MgBe3O4 (Cm), (010) surface, 4.3 Å film
functional: DFT (PBE)
CBM depth below vacuum: 2.18 eV

In2GaAlP4 (P3m1, no. 156), (11-20)-oriented surface, 8.1 Å thick film
functional: DFT (PBEsol)
CBM depth below vacuum: 3.74 eV